DFT results

Compound & Symmetry & Method & Result \\
\hline
KMgCrSe3 & P2_1/m & r2SCAN+rVV10 & quadrupole coupling size (Mg) 4.96 MHz; highest NQR line (Mg) 1.37 MHz; field gradient Vzz (Cr) 2.47 ×10²¹ V/m²; field gradient's asymmetry (Cr) 0.24; quadrupole coupling size (Cr) 8.96 MHz; highest NQR line (Cr) 4.52 MHz \\
BaGaPaO5 & C2/c & r²SCAN & quadrupole coupling size (Ga) 8.82 MHz; highest NQR line (Ga) 4.84 MHz; field gradient Vzz (Pa) -29.5 ×10²¹ V/m²; field gradient's asymmetry (Pa) 0.40 \\
SrAlSb & Pnma & r2SCAN+rVV10 & quadrupole coupling size (Al) 9.51 MHz; highest NQR line (Al) 2.58 MHz; field gradient Vzz (Sb) 23.8 ×10²¹ V/m²; field gradient's asymmetry (Sb) 0.35; quadrupole coupling size (Sb) 312 MHz; highest NQR line (Sb) 91.5 MHz \\
TiVMo6 & P4/mmm & r²SCAN & quadrupole coupling size (V) 0.362 MHz; highest NQR line (V) 0.078 MHz \\
K3Sc3CrTe8 & R-3m & r2SCAN+rVV10 & quadrupole coupling size (Sc) 3.99 MHz; highest NQR line (Sc) 0.780 MHz; field gradient Vzz (Cr) -1.16 ×10²¹ V/m²; field gradient's asymmetry (Cr) 0.05; quadrupole coupling size (Cr) 4.22 MHz; highest NQR line (Cr) 2.11 MHz \\
C14H8ClCuN5O4 & Cc & r2SCAN+rVV10 & quadrupole coupling size (Cl) 0.870 MHz; highest NQR line (Cl) 0.500 MHz \\
SrPd3Ge2 & Imma & r²SCAN & quadrupole coupling size (Ge) 33.0 MHz; highest NQR line (Ge) 5.42 MHz \\
CrMnGaN & P-3m1 & r²SCAN & quadrupole coupling size (Mn) 7.10 MHz; highest NQR line (Mn) 2.01 MHz; field gradient Vzz (Ga) -12.1 ×10²¹ V/m²; field gradient's asymmetry (Ga) 0.01; quadrupole coupling size (Ga) 49.8 MHz; highest NQR line (Ga) 24.9 MHz \\